DFT-r2SCAN predicts that an In substitutional on Al (InAl) (site 1 of 3) in Al3 As2 B3 P4 [Cm] (substituted fraction x = 1/6) has a substitution energy of 1.35 eV.
DFT-r2SCAN predicts that a Hg substitutional on Ga (HgGa) in Au1 Ga1 Sc1 [P6̄m2] (substituted fraction x = 1/12) (remark: doubtful) has a substitution energy of 0.97 eV.
WC gives Cd2Zn4S3Se3 [Cm] a hole mass (harmonic mean over directions) of 0.249 m_e.
DFT-PBEsol predicts that Fe1 Ru2 V5(100) [I4/mmm] (10.3 Å slab) has a surface energy of 3.05 J/m².
DFT (LDA) gives the (001) surface of TaPd3 [P21/m] (9.0 Å film) a density of states within about 0.2 eV of the Fermi level of 0.721 states/eV per atom.
MGGAC gives Be2 Se1 Te1 [I4̄2d] a hole mass (harmonic mean over directions) of 0.477 m_e.
DFT-HSE06 gives a neutral Al vacancy (VAl) in Al1 Pd2 Sr1 [P6₃/mmc] (32-atom supercell) a density of states within about 0.4 eV of the Fermi level of 0.348 states/eV per atom.
MGGAC predicts that a neutral As-on-P antisite (next to 4 Al) in InAl7P2As6 [Pm] (32-atom cell) has a calculated widest gap near the Fermi level of 2.231 eV and a calculated gap between filled and empty levels of 2.231 eV.
r2SCAN+SOC predicts that Mo1 Ta3(100) [I4/mmm] (9.2 Å slab) has a surface energy of 2.66 J/m².
DFT-HSE06 predicts that a neutral Ag-on-P antisite (AgP) (3-fold site) in Ag2 Ca3 P4 Zn2 [P3̄m1] (33-atom supercell) has a density of states within about 0.4 eV of the Fermi level of 0.186 states/eV per atom.
optB88-vdW gives B3 Ta1 Ti1(001) [Cmcm] (9.2 Å slab) a density of states within about 0.2 eV of the Fermi level of 0.345 states/eV per atom.
DFT-HSE06 gives Zn substituting for In in wolframite InTaO4 [P2/c] (25% Zn) (remark: doubtful: the k-mesh, or the interpolation on it, may be too coarse) a calculated widest gap near the Fermi level of 4.883 eV and a calculated gap between filled and empty levels of 0.163 eV.